Crystal	System	Method	Remark	Change in adsorption energy from the clean surface (positive if weaker) [eV]
MoO2Br adsorbed on Mo(110) precovered with 10.7 O per nm²	1.12 nm² cell	r2SCAN+rVV10//rev-vdW-DF2	the same calculation in rev-vdW-DF2 missed its lab check on clean surfaces; the layer rearranges into a higher form than its reference, and a lower one may exist; an adsorbed state may be short-lived; the layer has a lower arrangement that the search missed	1.77
N2 adsorbed on Ru(0001) in the presence of 1.3 preadsorbed ethylbenzene molecules per nm²	1.59 nm² cell, PhEt: ethylbenzene	r2SCAN+rVV10//rev-vdW-DF2	the same calculation in rev-vdW-DF2 missed its lab check on clean surfaces; the clean surface's cell may differ in width	0.03